{"compound": "CO* → C* + O* on O-precovered Ru(10-15) (14.8 O/nm²)", "system": "1.35 nm² cell", "method": "rev-vdW-DF2", "remark": "the barrier may be too high, as the path starts above the reactants' lowest state; the surface itself rearranges; the layer rearranges into a higher form than its reference, and a lower one may exist; the search may have missed a lower arrangement of the layer", "carbon-oxygen distance in the activated complex (bond being broken) [Å]": 1.97, "transition-state imaginary-mode wavenumber with immobile slab atoms, sign dropped [cm^-1]": 384, "net Bader charge of the adsorbate at the transition state [e]": -1.09, "ZPE correction to the forward barrier [eV]": -0.07}